Calculated properties

## Si3H8 adsorbed on hydroxylated α-cristobalite SiO2(101) with 4.9 single Si–OH groups per nm², coverage 0.61 per nm², intact
HSE06-D3//r2SCAN+rVV10 results
remark: the same calculation in r2SCAN+rVV10 missed its lab check
electronic adsorption energy ΔE_ads, exothermic negative: -0.61 eV

## bare α-Al2O3(0001), top Al atom (originally bonded to 3 O) carrying 1 SCH3 (the surface has 1 H on its O atoms), 1.37 nm² cell
r2SCAN+rVV10 results
Bader charge of the Al atom: 2.53 e
overall QTAIM (Bader) charge of the ligands: -0.81 e
Δz(Al), outward positive: 0.57 angstrom
d_min(Al–surface): 1.73 angstrom
number of bonds anchoring the aluminum atom to the surface that remain: 3